Simulation summary

According to PBEsol+DMFT, the tetragonal CoNiCu₃(110) surface (I4mm, no. 107) (3.5 Å thick layer) has a largest local d moment surviving at long times in the paramagnet of 1.652 μB and a largest unscreened (instantaneous) d-shell local moment of 1.867 μB.
According to DFT (r2SCAN), Nb substituting for Zr in C15 ZrMo2 (Fd-3m) (1 in 8) has a density of states N(E) averaged over approximately EF ± 0.4 eV of 0.559 states/eV per atom.
At the BEEF-vdW level, a carbon-for-nitrogen substitution (C_N) (site 1 of 2) in orthorhombic Al₄N₃P (Cmc2₁, no. 36) (site fraction 1/18) shows a calculated widest gap in the density of states around EF of 1.258 eV and a calculated E_LUMO − E_HOMO of 0.231 eV.
According to hybrid DFT (HSE06), a neutral vacant iron site (Va_Fe) (site 2 of 3) in tetragonal Fe₂Ge₃ (P4̄c2, no. 116) (cell size N_atoms = 40) (remark: doubtful: the run may have ended in a false, metastable or unconverged electronic or spin state) has a calculated widest gap in the density of states around EF of 0.234 eV and a calculated E_LUMO − E_HOMO of 0.234 eV.
At the DFT (PBEsol) level, orthorhombic Sr₂MgBi₂ (Cmc2₁, no. 36) shows a heat of formation of -0.81 eV/atom.
According to hybrid DFT (HSE06), Ta substituting for Ti (14-fold site) in Ti2Ni2Cu2InAl (P-4m2) (1 in 8) has a ΔE_sub of 0.64 eV.
At the DFT (r2SCAN) level, a nickel-for-aluminum substitution (Ni_Al) (site 1 of 3) in trigonal AgAl₅ (P3̄m1, no. 164) (site fraction 1/20) shows an a of 2.885 Å, a c of 13.18 Å, an average distance from the dopant site to its 12 nearest neighbors of 2.778 Å and a relative change in volume per atom of -1.969 %.
According to hybrid DFT (HSE06), the tetragonal Hf₂CuIn(100) surface (I4/mmm, no. 139) (8.8 Å thick layer) (remark: doubtful: it includes the strain energy of another functional's geometry) has a surface energy of 1.70 J m⁻².
According to DFT (PBEsol), the chalcopyrite CuGaSe₂(110) surface (I4̄2d, no. 122) (4.0 Å thick layer) has an E_vac − E_VBM of 5.61 eV.
According to DFT (PBEsol), monoclinic Ba₂CuP₂O₈ (C2/m, no. 12) (remark: not the ground state) has a V/N of 15.8 Å^3/atom.
According to TM, a neutral copper antisite on the nickel site (Cu_Ni) in cubic TiNi₄Cu (F4̄3m, no. 216) (vs. pure elements, 24 atoms/cell) (remark: doubtful: it includes the strain energy of another functional's geometry) has an E_form of 0.38 eV.
According to hybrid DFT (HSE06), a neutral Cu-on-In antisite in CuIn (P63/mmc) (24-atom cell, Cu-rich) (remark: doubtful: it includes the strain energy of another functional's geometry) has an E_form of 0.29 eV.
At the hybrid DFT (HSE06) level, the (0001) surface of La2Pd6B (P-3m1) (21.2 Å film) shows a calculated energy band gap of 0.00 eV.
According to DFT (r2SCAN), a neutral vacant indium site (Va_In) (site 6 of 6) in monoclinic ordered In₀.₇₅Al₀.₂₅N (Pm, no. 6) (vs. pure elements, 32 atoms/cell) has an E_form of 6.16 eV.
At the DFT (r2SCAN) level, a bismuth-for-hafnium substitution (Bi_Hf) in monoclinic HfTaSe₂Te₂ (P2/m, no. 10) (site fraction 1/4) (remark: doubtful: it includes the strain energy of another functional's geometry) shows a ΔE_sub of 3.37 eV.
At the hybrid DFT (HSE06) level, pyrite-type PdN₂ shows a calculated widest gap in the density of states around EF of 0.923 eV and a calculated E_LUMO − E_HOMO of 0.923 eV.